Within BLYP, α-manganese sulfide is found to have a calculated minimum direct band gap of 1.14 eV.

Within r2SCAN0, orthorhombic Ba₄B₁₁O₂₀F (Cmc2₁) is found to have a calculated minimum direct band gap of 7.78 eV.

Within revPBE+D3, strontiofluorite (strontium fluoride) is found to have a calculated minimum direct band gap of 7.17 eV.

In the lab, MgTe (P63mc) shows a band gap of 3.49 eV (β, wurtzite, direct). wurtzite MgTe (P63mc) (on the r2SCAN+rVV10 structure) was studied in G0W0 from PBE, where its calculated minimum direct band gap equals 3.80 eV.